At the r2SCAN on HSE06 geometries level, a magnesium atom occupying an aluminum lattice site adjacent to a zirconium atom occupying an aluminum lattice site (MgAl–ZrAl) in w-aluminum nitride (charge +1, spin 1/2, about Cs symmetry, nucleus: Al with 4 N at 1.87 to 1.91 Å, 1.91 Å from the atom with the most spin) (remark: the isotropic part lacks core polarization) shows a ²⁷Al Fermi contact coupling A$_{iso}$ of -22.8 MHz and an axial part b of the aluminum-27 hyperfine interaction (A∥ = A$_{iso}$ + 2b) of 0.72 MHz.